Task: estimate the r2SCAN+rVV10 result for the cubic LiBr(110)/rhombohedral BaTiO3(11-20) interface, lattice match 2.
Answer: work of separation 1.23 J/m², shortest distance across 1.79 Å and interface dipole -0.0453 eV

Task: estimate the r2SCAN+rVV10 with HSE06 band edges result for 1L WSSe (Se side down) on a Ta(111) electrode (remark: this method failed a lab check: a barrier's change between two contacts, against spectra).
Answer: electron barrier 0.757 eV and hole barrier 1.17 eV